With SG4, we obtain for Zr2IrP(010) surface in P2_1/m, #11 (5.7 Å film) a work function of 3.6 eV.
Calculations on a thin film exposing the (110) face of Ru4RhAl5 (about 9 Å thick ({310} on the underlying cubic axes)) with rev-vdW-DF2 yield a work function of 4.4 eV.
With r²SCAN, we obtain for Ru2CoAl3(100) surface in P4/nmm, #129 (6.2 Å film) (remark: doubtful) a work function of 4.8 eV.
Calculations on Ti2Co2NiSi4(11-20) surface in P-3m1, #164 (5.7 Å film) with HSE06 yield a work function of 4.3 eV.
Calculations on RuSn(110) surface in Pm-3m, #221 (13.6 Å film) with optB88-vdW (remark: doubtful) yield a work function of 4.8 eV.
With r2SCAN+rVV10, we obtain for Ni3Si4(001) surface in C2/m, #12 (4.5 Å film) a work function of 4.6 eV.
With PBEsol, we obtain for WCr2(10-10) surface in P6_3/mmc, #194 (12.4 Å film) a work function of 4.5 eV.
Calculations on a 2D sheet of Zr3VSe8 in R-3m, #166 (1 layer) with rVV10 yield a work function of 5.6 eV.
With rVV10, we obtain for AuCu2Zn(110) surface in Pmm2, #25 (10.8 Å film) a work function of 5.0 eV.
Calculations on Pt5Sn(100) surface in C2/m, #12 (12.5 Å film) with HSE06 yield a work function of 5.0 eV.
Calculations on V2MoMn(110) surface in Fm-3m, #225 (8.3 Å film) with optB86b-vdW yield a work function of 4.8 eV.
Calculations on SrMg2Ag4(100) surface in I4/mmm, #139 (3.6 Å film) with r²SCAN yield a work function of 4.2 eV.
With r²SCAN, we obtain for the (100) surface of ZrNiSi in Imm2 (5.9 Å film) a work function of 4.2 eV.
Calculations on Pd5Ag(101) surface in P4/mmm, #123 (10.7 Å film) with LDA yield a work function of 5.2 eV.
Calculations on the (100) surface of Sc5Sb4S in I4/mmm (8.1 Å film) with HSEsol yield a work function of 3.9 eV.
Calculations on a 2D sheet of Ta2CrS6 in C2/m, #12 (2 layers) with HSEsol (remark: doubtful: this k-mesh is coarse for a metal) yield a work function of 5.4 eV.